a-InGaZnO4 model prepared by cooling at 3 K/ps, O atom (neighbours Ga at 1.91 Å (which has 4 O), In at 2.20 Å (4 O), In at 2.22 Å (6 O), In at 2.25 Å (5 O); 2.92 Å from the defect) at an O vacancy holding two H (charge 0; as two H on metals; the missing O was bonded to 3 Ga; nearest metals Ga at 1.6 Å, Ga at 2.1 Å, Ga at 2.8 Å, Ga at 2.9 Å and Zn at 3.3 Å); DFT (r2SCAN) (remark: not checked against measurements; a learned potential made the glass; includes a lasting rearrangement of the glass; with the core hole its sign may differ); O 1s BE shift (initial state only) vs. mean O BE of the defect-free film 0.41 eV; ΔE_B(O 1s, initial state) with respect to the same site in the defect-free cell -0.46 eV